First-principles data

Compound  Space group  System  Method  Computed VBM–CBM gap [eV]
BaYCuS<sub>3</sub>  Cmcm  -  DFT-HSE06  2.2
TiNbAl  P6<sub>3</sub>/mmc  -  DFT (LDA)  0.0
Nb<sub>2</sub>CSeTe  Cm  -  r²SCAN+D3(BJ)  0.0
Hf2TiTe6  C2/m  -  BEEF-vdW  0.0
Sc<sub>2</sub>Hf<sub>2</sub>O<sub>7</sub>  C2/m  -  DD-r²SCANH  7.3
Na<sub>2</sub>InSbI<sub>6</sub>  R3  -  DSH  2.1
CdZnSn  P6<sub>3</sub>mc  fixed MgZnSn cell  DFT (LDA)  0.0
Pd<sub>2</sub>CuSn  I4/mmm  -4.5% biaxial strain in (010), no Poisson relaxation  WC  0.0